Simulation summary

junction between β-(Al$_{x}$Ga$_{1-x}$)$_{2}$O$_{3}$ (x = 0.125) and β-(Al$_{x}$Ga$_{1-x}$)$_{2}$O$_{3}$ (x = 0.375) grown on β-Al$_{0.75}$Ga$_{1.25}$O$_{3}$(001) by a dielectric-dependent hybrid with spin–orbit coupling (remark: this method failed a lab check: barrier for holes) => hole barrier from the first layer into the second 0.058 eV
monoclinic CuAl(001) on top of pyrite-type PtAs$_{2}$(100) by r²SCAN+rVV10 with HSE06 band edges (remark: this method failed a lab check: a barrier's change between two metals on one substrate) => electron barrier 0.24 eV
junction between Al$_{x}$Ga$_{1-x}$As (x = 0.125) and Al$_{x}$Ga$_{1-x}$As (x = 0.9375) grown on GaAs(001) by HSE06 with spin–orbit coupling => electron barrier from the first layer into the second 0.055 eV, hole barrier from the first layer into the second 0.474 eV, theoretical first layer's gap 1.439 eV, theoretical second layer's gap 1.968 eV
P63/mmc Nd(0001) on Fm-3m BaS(100) by r²SCAN+rVV10 with HSE06 band edges (remark: this method failed a lab check: a barrier's change between two metals on one substrate; 4f levels left out) => electron barrier 0.26 eV, hole barrier 2.81 eV
WSi$_{2}$(110)/Si(111) interface with Ga substituted for Si, 1.95×10¹⁴/cm² by HSE06 (remark: a nearly equal site gives another shift; the contact is strongly strained; an idealized interface; the same calculation in r2SCAN failed its lab check) => energy relative to the main interface site (in place of Si, in the interior of Si) 0.91 eV, energy relative to the main interface site (in place of Si, in the third atomic layer of Si) 0.59 eV, energy relative to the main interface site (in place of Si, in the second atomic layer of Si) -0.01 eV, energy relative to the main interface site (in place of Si, in the interior of WSi2) 0.66 eV
monoclinic V$_{2}$Se$_{9}$(110)/cubic ZnS(110) by r²SCAN+rVV10 with HSE06 band edges => valence offset (film less substrate) 0.71 eV, conduction offset (film less substrate) -1.16 eV
Fm-3m NbN(100) on P63mc GaN(10-10) by r²SCAN+rVV10 (remark: this method failed a lab check: work of separation) => work of separation 1.86 J/m²
GaSb/MgS0.5Te0.5 on GaSb(110) by HSE06 with spin–orbit coupling (remark: this method failed a lab check: barrier for electrons) => electron barrier from the first layer into the second 0.469 eV
Mg$_{3}$Al gate on amorphous HfO$_{2}$ by r²SCAN (remark: a learned potential made the glass) => work function of the parted electrode 3.540 eV
C40 TaGe$_{2}$(0001)/trigonal Te(10$\bar{1}$0) interface by r²SCAN+rVV10 => shortest distance across 2.63 Å, interface dipole -0.21 eV
Pnnm CuSe2(101) on P4/nmm PrSF(001) by r²SCAN+rVV10 (remark: this method failed a lab check: work of separation) => work of separation 0.33 J/m²
Ag(001) on MgGa2O4(001) (spinel structure) by r²SCAN+rVV10 => spacing 2.48 Å
trigonal Sc$_{2}$C(0001)/orthorhombic IrGe(001) interface by r²SCAN+rVV10 => work of separation 3.59 J/m², shortest distance across 2.50 Å, contact potential -0.62 eV
Pb(111)/S-terminated 211 MAX-structured Ti$_{2}$SC(0001) stack by r²SCAN+rVV10 => work of separation 1.08 J/m², work of adhesion (at most twice the metal's surface energy) 0.93 J/m², contact angle 0 degrees, spacing 2.63 Å
PdGa5 on Ge(110) by r²SCAN with HSE06 band edges (remark: this method failed its lab check) => electron barrier 0.72 eV, hole barrier -0.06 eV
cubic CoSi(111)/cuprite Cu$_{2}$O(111) interface by r²SCAN+rVV10 (remark: this method failed a lab check: work of separation) => work of separation 2.57 J/m²